DFT results

Task: estimate the HSE06 hybrid DFT result for AlLiS$_{2}$ (Pna2$_{1}$, orthorhombic).
Answer: computed band gap 5.33 eV

Task: estimate the HSE06 hybrid DFT result for As$_{2}$Rb$_{2}$Zr (Ibam, orthorhombic).
Answer: computed band gap 1.20 eV

Q: What does r2SCAN+rVV10 give for Pt$_{2}$SbTe$_{2}$ (R3m, rhombohedral)?
A: The computed band gap is 0.00 eV.

Task: estimate the HSE06 hybrid DFT result for Be$_{2}$I$_{7}$Li$_{3}$ (Cmce, orthorhombic).
Answer: computed band gap 4.38 eV

Q: What does HSE06 hybrid DFT give for Al$_{3}$La$_{6}$LiSe$_{14}$ (P3, trigonal)?
A: The computed band gap is 2.81 eV.

Task: estimate the HSE06 hybrid DFT result for cubic perovskite Br$_{3}$CaCs (Pm-3m, cubic).
Answer: computed band gap 5.64 eV

Task: estimate the HSE06 hybrid DFT result for InP$_{2}$SrZn (R-3m, rhombohedral).
Answer: computed band gap 1.38 eV

Q: What does HSE06 hybrid DFT give for AsCuPtS$_{2}$ (Cmc2$_{1}$, orthorhombic)?
A: The computed band gap is 0.43 eV.

Q: What does r2SCAN+rVV10 give for HNRaSr (R-3m, rhombohedral)?
A: The computed band gap is 1.88 eV.

Task: estimate the G0W0 with spin-orbit coupling result for Li3PH(BH4) (Cm).
Answer: computed band gap 3.96 eV

Q: What does r2SCAN+rVV10 give for AsClSi (Pnnm, orthorhombic)?
A: The computed band gap is 2.54 eV.

Task: estimate the r2SCAN meta-GGA result for AlKSi (Cmcm, orthorhombic).
Answer: computed band gap 0.00 eV

Q: What does HSE06 hybrid DFT give for Ca$_{4}$Cl$_{5}$N (C2/m, monoclinic)?
A: The computed band gap is 3.88 eV.

Task: estimate the HSE06 hybrid DFT result for CGeN$_{2}$ (R-3m, rhombohedral).
Answer: computed band gap 1.61 eV

Q: What does HSE06 hybrid DFT give for AcF$_{2}$LaO$_{2}$ (P-4m2, tetragonal)?
A: The computed band gap is 6.03 eV.

Q: What does HSE06 hybrid DFT give for K2Be2TeS4 (Cccm)?
A: The computed band gap is 2.44 eV.

Q: What does HSE06 hybrid DFT give for TlF (Fm-3m)?
A: The computed band gap is 3.06 eV.

Task: estimate the HSE06 hybrid DFT result for K4H3(OH) (R3m).
Answer: computed band gap 4.37 eV

Task: estimate the HSE06 hybrid DFT result for Br$_{2}$InNa (P4/mmm, tetragonal).
Answer: computed band gap 1.34 eV

Q: What does r2SCAN meta-GGA give for Ga$_{2}$S$_{4}$Sr (Cccm, orthorhombic)?
A: The computed band gap is 3.14 eV.
When Ga2S4Sr (orthorhombic, Fddd) is measured, the band gap is 4.4 eV.

Q: What does DD-r2SCANH give for Na$_{2}$O$_{2}$ (P-62m, hexagonal)?
A: The computed band gap is 6.83 eV.

Q: What does HSE06 hybrid DFT give for K5Ti3O6F5 (P21/m)?
A: The computed band gap is 4.32 eV.

Q: What does HSE06 hybrid DFT give for Cl$_{5}$InSn$_{2}$ (I4/mcm, tetragonal)?
A: The computed band gap is 3.71 eV.

Task: estimate the r2SCAN+U result for BaCoTi2O6 (Pmmm).
Answer: computed band gap 2.09 eV

Q: What does HSE06 hybrid DFT give for ClF$_{6}$I$_{2}$Ta (C2/c, monoclinic)?
A: The computed band gap is 2.10 eV.

Q: What does r2SCAN meta-GGA give for B$_{2}$KNaO$_{4}$ (C2, monoclinic)?
A: The computed band gap is 4.88 eV.

Q: What does r2SCAN+rVV10 give for PdPtTe2 (P-3m1)?
A: The computed band gap is 0.00 eV.

Task: estimate the r2SCAN+rVV10 result for Sr2Ca2InSb (P21/m).
Answer: computed band gap 0.00 eV

Task: estimate the HSE06 hybrid DFT result for Be$_{2}$GaLiS$_{4}$ (I-4, tetragonal).
Answer: computed band gap 4.11 eV

Task: estimate the r2SCAN+rVV10 result for Rb2ThF6 (P-62m).
Answer: computed band gap 7.14 eV

Q: What does G0W0 with spin-orbit coupling give for CdSb$_{4}$Se$_{7}$ (P-3m1, trigonal)?
A: The computed band gap is 0.42 eV.

Q: What does r2SCAN meta-GGA give for LaRuGeSi (Cmcm)?
A: The computed band gap is 0.00 eV.